Compound & Symmetry & Case & Theory & Remark & Result \\
\hline
Cs2SiP2 & Ibam & - & HSE & - & calculated band gap 2.04 eV \\
MgAu2Ga & P63/mmc & (21-30) surface & r²SCAN & - & work function 4.39 eV \\
calcium manganese arsenide CaMn2As2 & No. 164 & - & r²SCAN & - & energy of formation -0.92 eV per atom \\
scandium silicide Sc5Si4 & No. 62 & - & r²SCAN & - & density 3.28 g/cm³; energy above competing phases 21 meV/atom; cohesive energy 5.13 eV/atom; states at Fermi level 0.75 per eV per atom \\
Sr3(AsO4)2 & R-3m & - & r²SCAN & - & density 4.96 g/cm³; energy above competing phases -162 meV/atom; cohesive energy 5.12 eV/atom \\
Sr2ZrGeO6 & No. 87 & - & PBE0 & - & calculated band gap 6.83 eV \\
thallium thorium bromide Tl2ThBr6 & No. 14 & - & r2SCAN+rVV10 & - & volume 35.6 Å³ per atom \\
CuSbSe & Cm & - & r²SCAN & - & shear modulus 18 GPa; Young's modulus 48 GPa \\
Ge2SiN4 & No. 148 & - & r²SCAN & - & net moment 0.00 μB per atom \\
scandium thorium nitride Sc2Th3N6 & No. 167 & - & HSEsol & - & net moment 0.00 μB per atom \\
lanthanum silver sulfide La5AgS8 & No. 82 & - & r2SCAN+rVV10 & - & volume 23.4 Å³ per atom \\
intermetallic Co11Ni2In & No. 129 & - & r²SCAN & - & mean surface energy of the equilibrium shape 1.15 J/m²; share of the equilibrium shape on its main form of face 64 %; elongation of the equilibrium shape 1 \\
CsRbCd2BrCl5 & No. 26 & - & r2SCAN+rVV10 & - & energy of formation -1.76 eV per atom \\
BeSi3As2 & No. 36 & - & r²SCAN & - & calculated band gap 0.94 eV \\
intermetallic MnPt4 & No. 166 & - & r²SCAN & - & energy of formation -0.41 eV per atom \\
CuAl3Si2O9 & No. 8 & - & r2SCAN+U+rVV10 & - & bulk modulus 72 GPa \\
CuZn2InTe2Se2 & No. 5 & - & r2SCAN+rVV10 & - & binding energy of a hydrogen-like donor 9.2 meV; orbital radius of a hydrogen-like donor 67.8 Å; static permittivity that screens a point charge 11.5 \\
hafnium tin selenide HfSnSe3 & No. 62 & interstitial H atom & the study of a defect (r2SCAN+rVV10, against HSE06's band edges) & - & defect's formation energy in mid-gap, under the growth that favours it 1.53 eV \\
full-Heusler Ni2NbSn & - & (110) facet, slab: large & r²SCAN & - & adsorption energy of H by r2SCAN -0.93 eV; adsorption energy of N by r2SCAN -1.85 eV; adsorption energy of H less that of N by r2SCAN 0.91 eV \\
Pr6Dy9H4O15F11 & No. 38 & - & r²SCAN & - & energy of formation -3.53 eV per atom \\
RbNdF4 & R-3m & element: F, temperature: 800, vacancies: 0 & PET-OMat corrected by r2SCAN+U, by classical dynamics & from a line fitted to a curved Arrhenius plot & activation energy of F's diffusion in the perfect crystal, in dynamics under a potential corrected by DFT 0.45 eV \\
magnesium zinc gallium telluride Mg3Zn8GaTe12 & No. 1 & - & HSEsol & - & volume 29.4 Å³ per atom \\
strontium cobalt tantalum oxide Sr2CoTaO6 & No. 190 & (10-11) facet, nonmagnetic calculation & r²SCAN & - & surface energy 1.54 J/m² \\
Sc3Hf2B4N3 & R-3m & - & r²SCAN & - & energy of formation -1.53 eV per atom \\